{"formula": "RuRh2Pt6", "sg": "C2/m", "xc": "r2SCAN+SOC", "remark": "doubtful: it includes the strain energy of another functional's geometry", "formation energy per atom [eV/atom]": 0.00}
{"formula": "Rh4Al", "sg": "I4/m", "xc": "DFT (PBEsol)", "formation energy per atom [eV/atom]": -0.38}
{"formula": "BaAu3Si", "sg": "P4/nmm", "xc": "DFT (r2SCAN)", "formation energy per atom [eV/atom]": -0.62}
{"formula": "AuBiO2", "sg": "P21/m", "xc": "OFR2", "remark": "doubtful: it includes the strain energy of another functional's geometry", "formation energy per atom [eV/atom]": -0.80}
{"formula": "Ir4Rh4Zn4Al3In", "sg": "P-42m", "xc": "DFT (PBEsol)", "formation energy per atom [eV/atom]": -0.56}
{"formula": "NaCdSbS3", "sg": "C2/c", "xc": "SevenNet-l3i5 (machine-learned potential)", "formation energy per atom [eV/atom]": -0.65}
{"formula": "Ti8FeCo3In4", "sg": "P1", "xc": "DFT (PBEsol)", "formation energy per atom [eV/atom]": -0.31}
{"formula": "Bi6MoO12", "sg": "R-3", "xc": "rSCAN", "remark": "doubtful: it includes the strain energy of another functional's geometry", "formation energy per atom [eV/atom]": -1.54}
{"formula": "AgCu3", "sg": "Imma", "xc": "DFT (PBEsol)", "formation energy per atom [eV/atom]": 0.07}
{"formula": "Fe2Pt4Ni3", "sg": "C2/m", "xc": "DFT (r2SCAN)", "remark": "doubtful: it includes the strain energy of another functional's geometry", "formation energy per atom [eV/atom]": -0.23}
{"formula": "AlSbO4", "sg": "C2/m", "xc": "DFT (PBEsol)", "formation energy per atom [eV/atom]": -2.10}
{"formula": "ordered CdS0.5Se0.5", "sg": "P3m1", "xc": "DFT-LDA", "remark": "doubtful: it includes the strain energy of another functional's geometry", "formation energy per atom [eV/atom]": -0.58}
{"formula": "K2HgSnSe4", "sg": "I-42m", "xc": "DFT (PBEsol)", "formation energy per atom [eV/atom]": -0.72}
{"formula": "AgCNTe", "sg": "Pnnm", "xc": "DFT (PBEsol)", "formation energy per atom [eV/atom]": 0.43}
{"formula": "Sr2PdAg", "sg": "Fm-3m", "xc": "rev-vdW-DF2", "remark": "doubtful: it includes the strain energy of another functional's geometry", "formation energy per atom [eV/atom]": -0.44}
{"formula": "FeRuCoNi", "sg": "Fmmm", "xc": "PET-OMat-S (machine-learned potential)", "formation energy per atom [eV/atom]": 0.09}
{"formula": "RuB", "sg": "P63/mmc", "xc": "DFT (PBEsol)", "formation energy per atom [eV/atom]": -0.28}
{"formula": "Ni3Pt", "sg": "P63/mmc", "xc": "BEEF-vdW", "formation energy per atom [eV/atom]": -0.04}
{"formula": "Mn3Ge2", "sg": "R-3m", "xc": "DFT (PBEsol)", "formation energy per atom [eV/atom]": -0.14}
{"formula": "Cu3AgPb2Te6", "sg": "P1", "xc": "PET-MAD-S 1.6 (machine-learned potential)", "formation energy per atom [eV/atom]": -0.14}
{"formula": "Pd7In", "sg": "I4/mmm", "xc": "hybrid DFT (HSE06)", "remark": "doubtful: it includes the strain energy of another functional's geometry", "formation energy per atom [eV/atom]": -0.33}
{"formula": "FeCo2Pt3Ni2", "sg": "P4mm", "xc": "SOGGA", "remark": "doubtful: it includes the strain energy of another functional's geometry", "formation energy per atom [eV/atom]": -0.03}
{"formula": "Al3GaSi2O10", "sg": "Cm", "xc": "DFT (r2SCAN)", "formation energy per atom [eV/atom]": -2.90}
{"formula": "Ba2NbO4", "sg": "I4/mmm", "xc": "DFT (PBEsol)", "formation energy per atom [eV/atom]": -2.87}